Calculations on tetragonal Sr3TiMoO7 [I4mm, tetragonal] with DFT (PBEsol) yield a DOS within ~0.4 eV of EF of 0.229 states/eV per atom.